DFT results

A Ga atom (with a share of the trapped electrons; neighbours O at 1.87, 1.94, 1.95 and 2.03 Å; nearest metal Ga at 2.47 Å; 4.9 Å from the defect) at interstitial H (charge -1; as a hydroxyl; nearest metals Ga at 2.3 Å, Zn at 2.4 Å, Ga at 2.6 Å, Ga at 3.1 Å and Zn at 3.2 Å) in amorphous ternary oxide containing gallium and zinc in a mole ratio of 5 to 1 was studied in DFT-r2SCAN (remark: such values missed their lab check; a learned potential made the glass; metals trap two of the electrons; the sign means little, as η is near 1), where its ⁷¹Ga C_Q equals -18.5 MHz and its quadrupole asymmetry parameter η equals 0.99. A Ga atom (bonded to 5 O; 2.70 Å from the defect) at interstitial H (charge +1; as a hydroxyl; nearest metals Zn at 2.4 Å, Zn at 2.4 Å, Zn at 2.4 Å, Zn at 2.7 Å and Ga at 2.7 Å) in amorphous ternary oxide containing gallium and zinc in a mole ratio of 1 to 1 was studied in DFT-r2SCAN (remark: such values missed their lab check; a learned potential made the glass), where its ⁷¹Ga C_Q equals -19.6 MHz and its quadrupole asymmetry parameter η equals 0.70. A Ga atom (bonded to 5 O; 3.94 Å from the defect) at an O vacancy holding one H (charge +1; as H on metal; the missing O was bonded to 2 In and 1 Ga; nearest metals Ga at 1.9 Å, In at 2.7 Å, Ga at 3.0 Å, Ga at 3.2 Å and In at 3.2 Å) in amorphous In-Ga oxide (In:Ga = 1:2) was studied in HSE06 on r²SCAN geometries (remark: such values missed their lab check; a learned potential made the glass), where its ⁷¹Ga C_Q equals 17.5 MHz. A Ga atom (bonded to 4 O; 3.77 Å from the defect) at interstitial H (charge +1; as a hydroxyl; nearest metals Ga at 2.3 Å, Ga at 2.5 Å, In at 2.5 Å, Ga at 2.6 Å and Ga at 3.0 Å) in amorphous In-Ga oxide (In:Ga = 1:5) was studied in DFT-r2SCAN (remark: such values missed their lab check; a learned potential made the glass), where its ⁷¹Ga C_Q equals -18.0 MHz and its quadrupole asymmetry parameter η equals 0.65. Within LAK on r²SCAN geometries, a Ga atom (bonded to 4 O; 2.92 Å from the defect) at interstitial H (charge -1; as H on metal; nearest metals Zn at 1.7 Å, In at 1.9 Å, Zn at 2.5 Å, Ga at 2.9 Å and In at 3.2 Å) in amorphous multicomponent oxide with In, Ga and Zn cations in a mole ratio of 5:1:3 (remark: such values missed their lab check; a learned potential made the glass; usually not the lowest form at this charge) is found to have a ⁷¹Ga C_Q of 9.4 MHz. A Ga atom (bonded to 4 O; 3.32 Å from the defect) at interstitial H (charge -1; as H on metal; nearest metals In at 1.8 Å, Zn at 2.7 Å, In at 2.9 Å, In at 3.3 Å and Ga at 3.3 Å) in amorphous multicomponent oxide with In, Ga and Zn cations in a mole ratio of 10:1:1 was studied in HSE06 on r²SCAN geometries (remark: such values missed their lab check; a learned potential made the glass; the structure isn't a minimum in HSE06; usually not the lowest form at this charge), where its ⁷¹Ga C_Q equals 13.4 MHz. A Ga atom (bonded to 4 O; 3.90 Å from the defect) at an O vacancy with one H 2.7 Å away (charge -1; as H on metal; the missing O was bonded to 2 In and 1 Zn; the metals nearest to the vacant site are Zn at 1.7 Å, In at 1.7 Å, In at 2.3 Å, Zn at 3.2 Å and In at 3.3 Å) in amorphous InGaZnO4 of low density (5.53 g/cm³) was studied in LAK on r²SCAN geometries (remark: such values missed their lab check; a learned potential made the glass; metals trap two of the electrons, and in HSE06 such forms are almost never as stable as charge +1), where its ⁷¹Ga C_Q equals -14.4 MHz. Within LAK on r²SCAN geometries, a Ga atom (bonded to 4 O; 2.33 Å from the defect) at interstitial H (charge -1; as a hydroxyl; nearest metals Ga at 2.3 Å, Ga at 2.4 Å, In at 2.8 Å, In at 2.8 Å and Zn at 2.9 Å) in amorphous In-Ga-Zn oxide (In:Ga:Zn = 1:1:2) (remark: such values missed their lab check; a learned potential made the glass; it may ionize in a larger cell; metals trap two of the electrons, and in HSE06 such forms are almost never as stable as charge +1; includes a lasting rearrangement of the glass) is found to have a ⁷¹Ga C_Q of -10.4 MHz. Within HSE06 on r²SCAN geometries, a Ga atom (bonded to 4 O at 1.81 to 1.83 Å) in amorphous In-Ga-Zn oxide (In:Ga:Zn = 1:3:6) (defect-free, quenched sample 8) (remark: such values missed their lab check; a learned potential made the glass) is found to have a ⁷¹Ga C_Q of -5.3 MHz. Within HSE06 on r²SCAN geometries, a Ga atom (bonded to 5 O; 2.89 Å from the defect) at interstitial H (charge +1; as a hydroxyl; nearest metals Zn at 2.4 Å, Ga at 2.6 Å, In at 2.7 Å, Ga at 2.9 Å and Ga at 3.3 Å) in amorphous multicomponent oxide with In, Ga and Zn cations in a mole ratio of 1:4:1 (remark: such values missed their lab check; a learned potential made the glass) is found to have a ⁷¹Ga C_Q of 17.0 MHz. Within HSE06 on r²SCAN geometries, a Ga atom (bonded to 4 O at 1.79 to 1.91 Å) in amorphous multicomponent oxide with In, Ga and Zn cations in a mole ratio of 3:2:1 (defect-free, quenched sample 7) (remark: such values missed their lab check; a learned potential made the glass; the sign means little, as η is near 1) is found to have a ⁷¹Ga C_Q of -23.7 MHz. A Ga atom (bonded to 5 O; 3.78 Å from the defect) at an O vacancy (charge 0; the missing O was bonded to 1 In and 2 Ga; nearest metals Ga at 1.6 Å, Ga at 1.6 Å, In at 2.3 Å, Ga at 3.5 Å and Ga at 3.8 Å) in amorphous In-Ga-Zn oxide (In:Ga:Zn = 2:3:1) was studied in LAK on r²SCAN geometries (remark: such values missed their lab check; a learned potential made the glass), where its ⁷¹Ga C_Q equals 17.6 MHz. Within HSE06 on r²SCAN geometries, a Ga atom (bonded to 5 O at 1.87 to 2.11 Å) in amorphous ternary oxide containing indium and gallium in a mole ratio of 1 to 1 (defect-free, quenched sample 7) (remark: such values missed their lab check; a learned potential made the glass) is found to have a ⁷¹Ga C_Q of -28.8 MHz. Within HSE06 on r²SCAN geometries, a Ga atom (bonded to 5 O at 1.89 to 2.02 Å) (the higher in coupling of 2 such) in amorphous Ga2O3 (defect-free, quenched sample 5) (remark: such values missed their lab check; a learned potential made the glass) is found to have a ⁷¹Ga C_Q of 16.5 MHz. Within DFT-r2SCAN, a Ga atom (bonded to 4 O at 1.83 to 1.89 Å) (the highest in coupling of 3 such) in amorphous ternary oxide containing gallium and zinc in a mole ratio of 2 to 1 (defect-free, quenched sample 7) (remark: such values missed their lab check; a learned potential made the glass) is found to have a ⁷¹Ga C_Q of 18.3 MHz and a quadrupole asymmetry parameter η of 0.89. Within DFT-r2SCAN, a Ga atom (bonded to 4 O; 3.99 Å from the defect) at interstitial H (charge -1; as H on metal; nearest metals Zn at 1.6 Å, Zn at 1.7 Å, Ga at 2.7 Å, Zn at 3.0 Å and Ga at 3.5 Å) in amorphous Ga-Zn oxide (Ga:Zn = 1:2) (remark: such values missed their lab check; a learned potential made the glass; usually not the lowest form at this charge; includes a lasting rearrangement of the glass) is found to have a ⁷¹Ga C_Q of 17.9 MHz and a quadrupole asymmetry parameter η of 0.80. A Ga atom (bonded to 4 O at 1.82 to 1.88 Å) (the higher in coupling of 2 such) in amorphous multicomponent oxide with In, Ga and Zn cations in a mole ratio of 2:1:2 (defect-free, quenched sample 5) was studied in DFT-r2SCAN (remark: such values missed their lab check; a learned potential made the glass), where its ⁷¹Ga C_Q equals 19.1 MHz and its quadrupole asymmetry parameter η equals 0.52. A Ga atom (bonded to 5 O; to 4 O without the defect; 2.59 Å from the defect) at interstitial H (charge -1; as a hydroxyl; nearest metals Zn at 2.4 Å, Zn at 2.4 Å, Zn at 2.4 Å, Ga at 2.6 Å and In at 2.7 Å) in amorphous In-Ga-Zn oxide (In:Ga:Zn = 5:1:6) was studied in LAK on r²SCAN geometries (remark: such values missed their lab check; a learned potential made the glass; it may ionize in a larger cell; metals trap two of the electrons, and in HSE06 such forms are almost never as stable as charge +1; includes a lasting rearrangement of the glass), where its ⁷¹Ga C_Q equals -18.9 MHz.